r²SCAN gives Ag2ZnSnTeS3 [Cm] a LTC in the direction of easiest heat flow at room temperature from the phonon Boltzmann equation at the r2SCAN level of 1.12 W m⁻¹ K⁻¹.
GGA-PBEsol gives Sr2Au3As (strontium gold arsenide) [Fmmm] a bulk modulus B of 62 GPa.